Calculated properties

tetragonal Sc2IrO6(110) surface (P4_2/mnm) by r2SCAN → work function 6.49 eV